Simulation summary

CdZnTeSe [R3m]; r2SCAN+rVV10 and r2SCAN; averaged LO-phonon energy ELO 24 meV
ordered Sr₀.₅Ca₁.₅Si [Pmc2₁]; DFT-r2SCAN; averaged LO-phonon energy ELO 29 meV
Ga3AlN4 [P-43m]; DFT-r2SCAN; averaged LO-phonon energy ELO 95 meV
Ag2MgSnSe4 [I-42m]; r2SCAN+rVV10 and r2SCAN; averaged LO-phonon energy ELO 27 meV
2H-AlP; DFT-r2SCAN; averaged LO-phonon energy ELO 62 meV
zinc-blende AgI; r2SCAN+rVV10 and r2SCAN; averaged LO-phonon energy ELO 15 meV
LiIn(CN₂)₂ [Pbcn]; DFT-r2SCAN; averaged LO-phonon energy ELO 53 meV
Y₂Ni₂O₇ [Fd-3m]; r2SCAN+U; averaged LO-phonon energy ELO 49 meV
BaCaSn [Pnma]; DFT-r2SCAN; averaged LO-phonon energy ELO 15 meV
BaLa₂S₄ [Pnma]; r2SCAN+rVV10 and r2SCAN; averaged LO-phonon energy ELO 34 meV
CdBeSe₂ [Cm]; DFT-r2SCAN; averaged LO-phonon energy ELO 33 meV
In2SnTe4 [I-4]; r2SCAN+rVV10 and r2SCAN; averaged LO-phonon energy ELO 14 meV